Simulation summary

| Crystal | Case | Functional | Remark | Result |
|---|---|---|---|---|
| wurtzite-structure Al₀.₇₅Sc₀.₂₅N with 12.5% of its cation sites occupied by Gd | cell and ions relaxed to zero stress, one Al₃₀Sc₁₂Gd₆N₄₈ SQS cell, single ferroelectric domain | r²SCAN+rVV10 | not checked against measurements | elastic stiffness C11 270 GPa; elastic stiffness C12 144 GPa; elastic stiffness C13 126 GPa; elastic stiffness C33 210 GPa; elastic stiffness C44 91 GPa |
| o-HfO₂ (Pca2₁, polar) with 3.12% of O sites vacant and uncompensated | epitaxial (111) film, +2% in-plane biaxial strain, Hf₃₂O₆₂ supercell, single domain, 1 = long axis, 3 = direction of P with fluorite as reference | r²SCAN+rVV10 | not checked against measurements | elastic stiffness C11 336 GPa; elastic stiffness C22 385 GPa; elastic stiffness C33 368 GPa; elastic stiffness C23 114 GPa; elastic stiffness C13 88 GPa; elastic stiffness C12 120 GPa |
| wurtzite-structure Al₀.₈₃Sc₀.₁₇N with 2.08% of its cation sites occupied by In | cell and ions relaxed to zero stress, one Al₃₉Sc₈InN₄₈ SQS cell, single ferroelectric domain | PBEsol | not checked against measurements | elastic stiffness C11 325 GPa; elastic stiffness C12 140 GPa; elastic stiffness C13 123 GPa; elastic stiffness C33 265 GPa; elastic stiffness C44 98 GPa |
| wurtzite-structure GaN with 16.7% of its cation sites occupied by Gd | cell and ions relaxed to zero stress, one Ga₄₀Gd₈N₄₈ SQS cell, single ferroelectric domain | HSE06 | not checked against measurements | elastic stiffness C11 287 GPa; elastic stiffness C12 128 GPa; elastic stiffness C13 110 GPa; elastic stiffness C33 288 GPa; elastic stiffness C44 78 GPa |
| calcium- and silicon-codoped wurtzite GaN, with 8.33% and 8.33% of cation sites occupied, respectively | (0001) film, εxx = εyy = -2%, single SQS cell (Ga₄₀Ca₄Si₄N₄₈), single ferroelectric domain | r2SCAN | not checked against measurements | elastic stiffness C11 348 GPa; elastic stiffness C12 148 GPa; elastic stiffness C13 109 GPa; elastic stiffness C33 377 GPa; elastic stiffness C44 78 GPa |
| polar Pca2₁ phase of ZrO₂ with 6.25 cat.% Ni and compensating vacancies on 3.12% of O sites | fully relaxed (zero stress), one Zr₃₀Ni₂O₆₂ SQS realization, single ferroelectric domain, Voigt axes 1 ∥ long lattice vector and 3 ∥ P counted from fluorite | r²SCAN+rVV10 | not checked against measurements | elastic stiffness C11 321 GPa; elastic stiffness C22 371 GPa; elastic stiffness C33 374 GPa; elastic stiffness C23 132 GPa; elastic stiffness C13 101 GPa; elastic stiffness C12 136 GPa |
| ferroelectric orthorhombic phase of HfO₂ with 12.5% Ce on cation sites, the dopants filling neighbouring cation layers perpendicular to [010] one after another | stress-free Hf₂₈Ce₄O₆₄ cell, monodomain, 1 = long axis, 3 = polarization direction with fluorite as the nonpolar reference | LDA | not checked against measurements | elastic stiffness C11 398 GPa; elastic stiffness C22 404 GPa; elastic stiffness C33 393 GPa; elastic stiffness C23 148 GPa; elastic stiffness C13 142 GPa; elastic stiffness C12 165 GPa |
| magnesium- and zirconium-codoped wurtzite AlN, with 16.7% and 16.7% of cation sites occupied, respectively | (0001) film, εxx = εyy = -1%, single SQS cell (Al₃₂Mg₈Zr₈N₄₈), single ferroelectric domain | PBEsol | not checked against measurements | elastic stiffness C11 294 GPa; elastic stiffness C12 142 GPa; elastic stiffness C13 120 GPa; elastic stiffness C33 234 GPa; elastic stiffness C44 84 GPa |